DFT results

SrPt2Zn2 (I4/mmm) by DFT-r2SCAN → Zn quadrupolar coupling magnitude 9.33 MHz, max. NQR freq. (Zn) 2.80 MHz
CaRu2Ga2B (P4/mmm) by DFT-r2SCAN → formation energy from the elements -0.54 eV atom⁻¹
Ca4NiCu3 (Pmm2) by DFT-r2SCAN → formation energy from the elements -0.09 eV atom⁻¹
Y3Mg3Rh2Au (P-62m) by DFT-r2SCAN → worst-axis resistivity scaling figure of merit ρ0 × λ 30.5 ×10⁻¹⁶ Ω m²